{"compound": "amorphous SiO2 with 4.1 OH groups/nm²", "system": "N atom (in C2H8NSi; bonded to 2 C and Si; accepting an H bond from O) of the adsorbed product of the step O-SiH(NMe2)2* → O-SiH2(NMe2)* + MeN=CH2 (earlier: SiH(NMe2)3 binds at O-H and loses NMe2 as HNMe2), coverage 0.69 × 10¹⁴ cm⁻²", "method": "PBEsol ΔSCF on r2SCAN+rVV10 geometries", "remark": "not checked against measurements; one small patch, and a learned potential made the glass; the surface is metastable, as it has a lower form; the product may have lower forms", "N 1s binding energy shift with respect to N bound to 2 C and one Si in gaseous tris(dimethylamino)silane [eV]": 1.04}
{"compound": "β-Si3N4", "space_group": "P63/m", "system": "Si on N's site next to a vacancy of N, charge -2, on the N site with 3 Si at 1.73 to 1.74 Å, atom: N with 3 Si at 1.66 to 1.82 Å, 2.8 Å from the defect", "method": "r2SCAN ΔSCF", "remark": "such values missed their lab check", "N 1s XPS chemical shift vs. the equivalent site in the defect-free crystal [eV]": -2.09, "N 1s XPS chemical shift vs. the mean of all nitrogen sites in the defect-free crystal [eV]": -1.99, "N 1s initial-state CLS vs. the equivalent site in defect-free bulk [eV]": -1.82, "final-state contribution to the N 1s core-level shift relative to the same site in the perfect crystal [eV]": -0.27}